the study of doping limits (r²SCAN+rVV10, against HSE06's band edges) predicts that Cu2MgGeTe4 (space group I-42m) has a n-type doping limit below the conduction-band bottom of 0.49 eV and a p-type doping limit above the valence-band top of -0.07 eV.